1. bixbyite indium oxide, vanadium substituting for indium, charge 0, spin 1, on the In site with 6 O at a mean 2.19 Å, about C2 symmetry, nucleus: In with 6 O at 2.18 to 2.22 Å, 3.8 Å from the atom with the most spin, mean of 2 alike: HSE06 (remark: the isotropic part lacks core polarization) isotropic hyperfine coupling constant a_iso for ¹¹⁵In 8.14 MHz, b(¹¹⁵In) (A∥ = a + 2b) 0.46 MHz